{"compound": "rhombohedral BaMgPdAl", "space_group": "R3m", "system": "(11-20)-oriented surface, 8.9 Å film", "method": "hybrid DFT (HSE06)", "remark": "doubtful: it includes the strain energy of another functional's geometry", "surface formation energy [J m-2]": 0.72}
{"compound": "monoclinic ordered InAs0.4Sb0.6", "space_group": "Cm", "system": "(010)-oriented surface, 9.0 Å film", "method": "DFT-PBEsol", "surface formation energy [J m-2]": 0.44}